When an O₂Si≡Si• centre near the SiO2/Si(111) interface (1.4 Å into the amorphous SiO2 from interface 1, total charge 0, reaction: Si• + H2 → Si-H + H) is calculated with LC-ωPBE (remark: one path at one site in one model; the released atom ends up bonded, not free; an end point may not be fully relaxed; more than one step, with one saddle converged; the same calculation in HSE06 missed its lab check), the forward barrier is 0.75 eV.
When a regular Si-O bond near the interface of SiO2 on Si0.75Ge0.25(001) strained to Si (0.6 Å into the Si0.75Ge0.25 from interface 1, total charge 0, reaction: Si-O + H2O → Si-OH + H-O) is calculated with r²SCAN+rVV10 (remark: one path at one site in one model; not checked against measurements), the forward barrier is 1.64 eV.